Simulation summary

Task: estimate the r2SCAN meta-GGA result for Ni9PtGe2 [P4/mmm].
Answer: magnetic polarization J 0.32 T and spin polarisation at the Fermi level -72 %

Q: What does r2SCAN meta-GGA give for RbC2O2 [C2/m]?
A: The bulk modulus is 22 GPa.

Task: estimate the r2SCAN+rVV10 shifted to the HSE06 gap result for BiNaCs [P-1].
Answer: static refractive index n(0) 2.91, electronic dielectric constant 8.45, real refractive index (589 nm) 2.96, long-wavelength birefringence 0.224, Δn at 589 nm 0.888 and energy at which direct absorption first reaches 1 per micrometre 0.79 eV

Q: What does r2SCAN+rVV10 give for SnH2F4 [Cc]?
A: The per-atom electron population of the occupied Sn(5s) states is 1.8, the tin 5s band centre (filled states only, valence band top at zero) is -2.57 eV, the per-atom electron population of the occupied Sn(5p) states is 0.8, the tin 5p band centre (filled states only, valence band top at zero) is -3.23 eV, the per-atom electron population of the occupied H(1s) states is 0.3 and the hydrogen 1s band centre (filled states only, valence band top at zero) is -7.62 eV.

Q: What does r2SCAN meta-GGA give for In2ZnRh4Fe [P4/mmm]?
A: The V/N is 14.9 Å³ per atom.

Task: estimate the r2SCAN meta-GGA result for Zn2Th [P6/mmm].
Answer: hyperbolic window width 0.00 eV and avg. Im ε_inter for λ from 800 to 2500 nm 32

Q: What does r2SCAN meta-GGA give for Zn4MgTh [P6/mmm]?
A: The g(EF) is 0.40 per eV per atom.

Q: What does r2SCAN meta-GGA give for HfAc2CaO6 [P21/c]?
A: The electric field gradient Vzz at Hf is 5.29 ×10²¹ V/m², the ηQ(Hf) is 0.88, the Hf quadrupolar coupling constant CQ (absolute value) is 431 MHz and the maximum hafnium nuclear quadrupole resonance (NQR) frequency is 84.8 MHz.

Q: What does r2SCAN meta-GGA give for Mg3Al4Ge2 [P-62m]?
A: The interband ε2 at 0.5 eV is 50, the interband ε2 at 0.75 eV is 19, the interband ε2 at 1 eV is 18, the interband ε2 at 1.25 eV is 32, the interband ε2 at 1.5 eV is 39 and the interband ε2 at 2 eV is 44.

Q: What does r2SCAN+rVV10 give for Pb2Cs2Cl5F [Amm2]?
A: The calculated direct band gap is 2.85 eV and the calculated SOC-corrected band gap is 1.75 eV.

Q: What does r2SCAN+rVV10 give for LiBrO4·3H2O [P63mc]?
A: The H quadrupolar coupling constant CQ (absolute value) is 0.270 MHz, the maximum hydrogen nuclear quadrupole resonance (NQR) frequency is 0.211 MHz, the electric field gradient Vzz at Br is -0.51 ×10²¹ V/m², the ηQ(Br) is 0.00, the Br quadrupolar coupling constant CQ (absolute value) is 3.79 MHz and the maximum bromine nuclear quadrupole resonance (NQR) frequency is 1.89 MHz.

Q: What does r2SCAN+U give for MnP2O6 [C2/c]?
A: The average Bader volume per Mn atom is 10.2 Å³, the average Bader volume per P atom is 2.8 Å³ and the average Bader volume per O atom is 15.3 Å³.